Simulation summary

We ran TASK on r2SCAN geometries on GaN:Bi (P63mc, [Bi] = 1.2×10²¹ cm⁻³, 2.78% of N sites) (without spin-orbit coupling, periodic arrangement of neutral dopant atoms, undoped bulk r2SCAN cell dimensions) (remark: not checked against measurements) and found that its dopant scattering potential for electrons (rms matrix element times cell volume, between states 0.61 Å⁻¹ apart and 1.21 eV from the band edge) is 85 eV Å³.
We ran LAK on r2SCAN geometries on β-Ga2O3 (C2/m) containing La_Ga defects at 6.3×10²⁰ cm⁻³ (1.67% of all Ga sites) (periodically repeated neutral dopants, site with 6 O neighbors, r2SCAN lattice constants of the pristine host, no SOC) (remark: not checked against measurements) and found that its dopant scattering potential for electrons (rms matrix element times cell volume, between states 0.56 Å⁻¹ apart and 0.92 eV from the band edge) is 32 eV Å³.
We ran TASK on r2SCAN geometries on Cl-doped CdTe (F-43m, 4.5×10²⁰ cm⁻³, 3.12% of Te sites substituted) (non-SOC calculation, ordered array of charge-neutral dopants, undoped r2SCAN+rVV10 cell parameters) (remark: not checked against measurements) and found that its dopant scattering potential for electrons (rms matrix element times cell volume, between states 0.48 Å⁻¹ apart and 1.21 eV from the band edge) is 56 eV Å³.
When In2O3:S (Ia-3, [S] = 4.8×10²⁰ cm⁻³, 1.04% of O sites) (without spin-orbit coupling, periodic arrangement of neutral dopant atoms, undoped bulk r2SCAN cell dimensions) is calculated with DFT (r2SCAN) (remark: not checked against measurements), the dopant scattering potential for electrons (rms matrix element times cell volume, between states 0.54 Å⁻¹ apart and 0.99 eV from the band edge) is 19 eV Å³.
When 3C-SiC (space group F-43m) doped with 1.5×10²¹ cm⁻³ V occupying 3.12% of the Si sites (ordered neutral dopants, r2SCAN lattice parameters of the pristine host, site symmetry -42m, spin-orbit coupling neglected) is calculated with TASK on r2SCAN geometries (remark: not checked against measurements; another form is close in energy, and other methods may prefer it), the dopant scattering potential for electrons (rms matrix element times cell volume, between states 1.44 Å⁻¹ apart and 0.00 eV from the band edge) is 3 eV Å³.
We ran LAK on r2SCAN geometries on ZnO:Ti (P63mc, [Ti] = 2.6×10²¹ cm⁻³, 6.25% of Zn sites) (periodic neutral dopants, r2SCAN lattice of the undoped material, dopant site symmetry m, SOC not included) (remark: not checked against measurements; another form is close in energy, and other methods may prefer it) and found that its dopant scattering potential for electrons (rms matrix element times cell volume, between states 0.60 Å⁻¹ apart and 1.05 eV from the band edge) is 18 eV Å³.